Computed values

- Hf4CrGa3N in P-31m, No. 162: r2SCAN meta-GGA bulk modulus 143 GPa
- PdRu2O4 in P1, No. 1: r2SCAN meta-GGA magnetic moment 0.00 μB per atom
- Ca3N2 in R32: r2SCAN meta-GGA volume 18.2 Å³ per atom
- La3MnN5(112) surface in I4/mcm, No. 140: r2SCAN meta-GGA work function 1.72 eV
- Th2IrH3O2 in Immm, No. 71: r2SCAN+rVV10 calculated band gap 0.00 eV
- CoGe in Pnma, No. 62, nonmagnetic calculation: r2SCAN meta-GGA volume 12.8 Å³ per atom
- Ba2Ca2Sb2O in I4/mmm, No. 139: SCAN formation energy -1.83 eV per atom
- Hf3Si5 in Cmcm, No. 63, nonmagnetic calculation: r2SCAN meta-GGA calculated band gap 0.00 eV